compound  space group  system  theory  remark  result
diamond cubic Si  Fd-3m  substitutional nickel (Ni_Si), charge state +1, total spin 1/2, approximate point group C3v  DD-PBE0 on HSE06 geometries  sensitive to the k-mesh  net spin on all the Ni atoms 0.27 electrons; net spin on all the Si atoms 0.73 electrons
atomic S adsorbed on Ru(0001), with a quarter layer of O in hcp hollows (2×2)  -  0.99 adsorbates per nm²  r2SCAN+rVV10 in VASP  not checked against measurements  adsorption energy (negative if bound) -5.41 eV